Calculated properties

Compound, Symmetry, Method, Bulk modulus [GPa]
hexagonal SrPd2In, "P63/mmc, #194", r²SCAN, 50
triclinic Ca2MnTaO6, "P-1, #2", r²SCAN, 164
CdZn4Te4S, Imm2, r²SCAN, 52
rhombohedral HfZrN2, "R-3m, #166", r2SCAN+rVV10, 275